First-principles data

compound, space group, method, ω_p [eV], "v_F,rms [×10⁵ m/s]", resistivity–mean free path product (ρλ) [×10⁻¹⁶ Ω m²], smallest intraband plasma frequency [eV], "ω_p,max [eV]", ρλ product along the best axis [×10⁻¹⁶ Ω m²]
La₃CuAg₂In₃, "P6̄2m, hexagonal", r²SCAN, 2.42, 2.94, 27.1, 1.87, 3.26, 14.9
LaY₂Si₆, "P6/mmm, hexagonal", r²SCAN, 5.94, 6.69, 9.94, 4.67, 6.49, 8.59
La₂Sc₄Sn₃O₂, "I4/mmm, tetragonal", r²SCAN, 1.79, 2.93, 48.2, 1.16, 2.03, 38.1
Ca₃Pd₃Ag, "Cmcm, orthorhombic", r²SCAN, 3.63, 5.60, 21.8, 3.47, 3.83, 19.1
YSc₂Rh, "Cmcm, orthorhombic", r²SCAN, 2.14, 1.96, 23.3, 1.65, 2.38, 19.2
CaAu₅In₂, "Immm, orthorhombic", r²SCAN, 5.50, 8.84, 15.1, 4.94, 5.83, 14.4
LiAcPd₂Ge₂, "P3̄m1, trigonal", r²SCAN, 4.84, 6.68, 14.4, 4.27, 5.11, 12.7
La₃CoRh, "P2₁/m, monoclinic", r²SCAN, 2.18, 2.57, 28.8, 1.93, 2.54, 23.1